When Co diffusion along the (11-24)[1-100] symmetric tilt grain boundary in hcp Ru is calculated with RPBE (remark: the same calculation in r2SCAN missed its lab check), the activation energy Q for diffusion parallel to [1-100], incl. any defect formation is 2.33 eV, the activation energy Q for diffusion parallel to [22-4-3], incl. any defect formation is 2.10 eV, the change in diffusion activation energy from bulk to boundary (direction of lowest activation energy) is -2.49 eV and the segregation-corrected activation energy difference, Qgb + E_seg − Q_bulk (easiest direction) is -2.79 eV.
When grain boundary diffusion of H along the Σ5 (210)[001] symmetric tilt grain boundary in fcc Al is calculated with PBEsol (remark: the same calculation in r2SCAN missed its lab check), the activation energy Q for diffusion parallel to [001], incl. any defect formation is 0.26 eV, the activation energy Q for diffusion parallel to [1-20], incl. any defect formation is 0.26 eV, the change in diffusion activation energy from bulk to boundary (direction of lowest activation energy) is 0.09 eV and the segregation-corrected activation energy difference, Qgb + E_seg − Q_bulk (easiest direction) is -0.21 eV.
When Ta GB diffusion in fcc Cu (along the Σ3(111)[1-10] STGB) is calculated with r2SCAN (remark: this method missed its lab check), the activation energy Q for diffusion parallel to [1-10], incl. any defect formation is 1.82 eV, the activation energy Q for diffusion parallel to [11-2], incl. any defect formation is 1.82 eV, the change in diffusion activation energy from bulk to boundary (direction of lowest activation energy) is -0.07 eV and the segregation-corrected activation energy difference, Qgb + E_seg − Q_bulk (easiest direction) is -0.08 eV.
When Ge diffusion along the coincident-site Ir(111)/SiO2(0001) heterointerface (O-terminated α-quartz SiO2) (matched at 13:4 surface cells, rotated by 13.9°, SiO2 strained by -0.4% and -0.4%) is calculated with r2SCAN (remark: this method missed its lab check; an idealized interface; metastable, as the host can rebuild around the defect), the activation energy Q for diffusion parallel to [-101], incl. any defect formation is 1.67 eV, the activation energy Q for diffusion parallel to [1-21], incl. any defect formation is 1.67 eV, the change in diffusion activation energy from bulk to boundary (direction of lowest activation energy) is -1.83 eV and the segregation-corrected activation energy difference, Qgb + E_seg − Q_bulk (easiest direction) is -3.83 eV.
When O diffusion along the coincidence interface of Ir(111) with bcc Ta(110) (matched at 6:5 surface cells, rotated by 19.5°, Ta strained by 0.8% and -1.3%) is calculated with PBEsol (remark: the same calculation in r2SCAN missed its lab check; an idealized interface; metastable, as the host can rebuild around the defect; the defect probably lies lower away from the interface), the activation energy Q for diffusion parallel to [-101], incl. any defect formation is 0.07 eV, the activation energy Q for diffusion parallel to [1-21], incl. any defect formation is 3.75 eV, the change in diffusion activation energy from bulk to boundary (direction of lowest activation energy) is -2.58 eV and the segregation-corrected activation energy difference, Qgb + E_seg − Q_bulk (easiest direction) is -5.75 eV.
We ran RPBE on bulk diffusion of Al in Ir (remark: the same calculation in r2SCAN missed its lab check) and found that its Ea (diffusion, incl. any defect formation) is 3.85 eV.
We ran PBEsol on N diffusion along the coincidence interface of Rh(111) with β-Si3N4(0001) (matched at 25:3 surface cells, rotated by 30°, Si3N4 strained by 2% and 2%) (remark: the same calculation in r2SCAN missed its lab check; an idealized interface) and found that its activation energy Q for diffusion parallel to [-101], incl. any defect formation is 1.33 eV, its activation energy Q for diffusion parallel to [1-21], incl. any defect formation is 1.33 eV, its change in diffusion activation energy from bulk to boundary (direction of lowest activation energy) is -0.06 eV and its segregation-corrected activation energy difference, Qgb + E_seg − Q_bulk (easiest direction) is -1.12 eV.
We ran RPBE on Ta diffusion along the coincident-site Rh(111)/SiO2(0001) heterointerface (O-terminated α-quartz SiO2) (matched at 13:4 surface cells, rotated by 13.9°, SiO2 strained by -1.5% and -1.5%) (remark: the same calculation in r2SCAN missed its lab check; an idealized interface; metastable, as the host can rebuild around the defect) and found that its activation energy Q for diffusion parallel to [-101], incl. any defect formation is 3.44 eV, its activation energy Q for diffusion parallel to [1-21], incl. any defect formation is 3.44 eV, its change in diffusion activation energy from bulk to boundary (direction of lowest activation energy) is -0.01 eV and its segregation-corrected activation energy difference, Qgb + E_seg − Q_bulk (easiest direction) is -2.45 eV.
When H diffusion along the Σ7 (321)[-111] symmetric tilt grain boundary in bcc Mo is calculated with PBEsol (remark: the same calculation in r2SCAN missed its lab check), the activation energy Q for diffusion parallel to [-111], incl. any defect formation is 0.19 eV, the activation energy Q for diffusion parallel to [1-45], incl. any defect formation is 1.01 eV, the change in diffusion activation energy from bulk to boundary (direction of lowest activation energy) is 0.02 eV and the segregation-corrected activation energy difference, Qgb + E_seg − Q_bulk (easiest direction) is -0.79 eV.
We ran RPBE on Au self-diffusion along the Σ5 (001) twist grain boundary in fcc Au (remark: the same calculation in r2SCAN missed its lab check) and found that its activation energy Q for diffusion parallel to [310], incl. any defect formation is 0.36 eV and its activation energy Q for diffusion parallel to [-130], incl. any defect formation is 0.34 eV.
When grain boundary diffusion of O along the Σ5 (210)[001] symmetric tilt grain boundary in fcc Ag is calculated with r2SCAN (remark: this method missed its lab check), the activation energy Q for diffusion parallel to [001], incl. any defect formation is 0.22 eV, the activation energy Q for diffusion parallel to [1-20], incl. any defect formation is 0.30 eV, the change in diffusion activation energy from bulk to boundary (direction of lowest activation energy) is -0.25 eV and the segregation-corrected activation energy difference, Qgb + E_seg − Q_bulk (easiest direction) is -0.82 eV.
We ran PBEsol on Mn diffusion along the coincidence interface of Cu(111) with C-terminated 3C-SiC(-1-1-1) (matched at 13:9 surface cells, rotated by 13.9°, SiC strained by -1.4% and -1.4%) (remark: the same calculation in r2SCAN missed its lab check; an idealized interface) and found that its activation energy Q for diffusion parallel to [-101], incl. any defect formation is 1.57 eV, its activation energy Q for diffusion parallel to [1-21], incl. any defect formation is 1.57 eV, its change in diffusion activation energy from bulk to boundary (direction of lowest activation energy) is -0.46 eV and its segregation-corrected activation energy difference, Qgb + E_seg − Q_bulk (easiest direction) is -1.14 eV.